With r2SCAN, we obtain for Ba2Pt4GaSb3 in P-4m2 a 5d-projected local density of states at the Fermi level per eV per barium atom of 0.57, a 5d-projected local density of states at the Fermi level per eV per platinum atom of 0.38, a 4s-projected local density of states at the Fermi level per eV per gallium atom of 0.095, a 4p-projected local density of states at the Fermi level per eV per gallium atom of 0.68, a 5s-projected local density of states at the Fermi level per eV per antimony atom of 0.050 and a 5p-projected local density of states at the Fermi level per eV per antimony atom of 0.50.
Calculations on cubic Ga₃RuEr in #221 with r2SCAN yield a bulk modulus B_0 of 125 GPa.
Calculations on triclinic VYSe₄ in #2 with r2SCAN+rVV10 yield an EFG V_zz (Y) of 2.96 ×10²¹ V/m², an yttrium electric field gradient (EFG) asymmetry parameter of 0.84, an EFG V_zz (V) of -2.57 ×10²¹ V/m², a vanadium electric field gradient (EFG) asymmetry parameter of 0.49, an unsigned quadrupole coupling constant (QCC) of V of 3.23 MHz and a frequency of the uppermost V NQR line of 0.675 MHz.
Calculations on trigonal AlFeVC in #164 with r2SCAN yield a magnetization M of 0.00 μB per atom.